First-principles data

At the r2SCAN, from the optical spectrum level, Ga3CuDy (I-4m2) shows an ω_p,intra of 4.57 eV. At the r2SCAN, from the optical spectrum level, GaPtY (Pnma) (wavelength: 633, thickness: 10) shows an ω_p,intra of 4.09 eV. At the PBEsol, from the optical spectrum level, cubic antiperovskite TlTi3N (wavelength: 633, thickness: 10) shows an ω_p,intra of 1.28 eV. At the r2SCAN, from the optical spectrum level, In8Te (I4/mmm) shows an ω_p,intra of 6.21 eV. At the r2SCAN+D4, from the optical spectrum level, Ta4Nb3 (R-3m) shows an ω_p,intra of 8.07 eV. According to r2SCAN, from the optical spectrum, B2 FeCo (Pm-3m) has an ω_p,intra of 7.16 eV. According to r2SCAN, from the optical spectrum, Cu4Lu3Si4 (Immm) has an ω_p,intra of 3.31 eV. At the r2SCAN, from the optical spectrum level, SnCoTh (P-62m) shows an ω_p,intra of 2.12 eV. According to PBEsol, from the optical spectrum, Ti3Si (P4_2/n) (wavelength: 555, thickness: 10) has an ω_p,intra of 1.48 eV. According to r2SCAN, from the optical spectrum, Sc5Re2C7 (Cmmm) has an ω_p,intra of 2.97 eV. At the r2SCAN+rVV10, from the optical spectrum level, Ir3ZrSi2 (C2/m) shows an ω_p,intra of 2.42 eV. At the r2SCAN, from the optical spectrum level, Ga3Cu2Y3 (Cmcm) shows an ω_p,intra of 3.13 eV.